Compound & Symmetry & Method & Calculated minimum direct band gap [eV] & Directionally averaged hole effective mass (harmonic mean) [mₑ] \\
\hline
tetragonal Y$_2$MgSiN$_4$ & No. 121 & HSE06 & 3.245 & 1.591 \\